DFT results

r2SCAN meta-GGA gives Ce₂Pd₃Ge₅ [Ibam] an atomic volume of 19 Å3/atom.
r2SCAN meta-GGA predicts that Ni3Pd12Zn [P4/mmm] has a dNN(Ni–Pd) of 2.69 angstrom, a first-neighbor distance r(Pd–Pd) of 2.70 angstrom and a dNN(Pd–Zn) of 2.71 angstrom.
r2SCAN meta-GGA gives Th₉PaO₂₀ [P1̄] a formation enthalpy of -4.2 eV per atom.
r²SCAN+rVV10 predicts that TlCuAsSe₃ [P2₁/m] has a ratio of absorption cross-section to particle volume for a small sphere suspended in water at wavelengths of 400 to 700 nm of 8.0 μm²/μm³ and a ratio of absorption cross-section to particle volume for a small sphere suspended in water at wavelengths of 700 to 1350 nm of 5.1 μm²/μm³.
HSE06 hybrid DFT gives K2Ac2PaTe6 [C2/m] a calculated lowest direct bandgap of 2.40 eV.
r2SCAN meta-GGA gives Zr₂CuAl [P4/mmm] an unscreened plasma frequency of 4.03 eV, a Fermi-surface rms average of vF of 4.56 ×10⁵ m/s, a ρλ of 14.7 ×10⁻¹⁶ Ω m², a lowest plasma frequency ωp of 3.25 eV, a max. plasma freq. of 4.37 eV and an electrical resistivity times electron mean free path (ρ·λ) for transport along the best axis of 11.5 ×10⁻¹⁶ Ω m².
r²SCAN+rVV10 gives CH₆Cl₃HgN [P3₂] an E above hull of 37 meV/atom, a cohesive energy of 3.18 eV per atom, a ρ_calc of 3.39 g cm⁻³ and a SOC-corrected formation energy of -0.580 eV per atom.
r2SCAN meta-GGA predicts that Fe₃Rh₄Sn [P4/mmm] has a mean net atomic charge of Fe from Bader analysis of 0.70 e, a mean net atomic charge of Rh from Bader analysis of -0.68 e and a mean net atomic charge of Sn from Bader analysis of 0.65 e.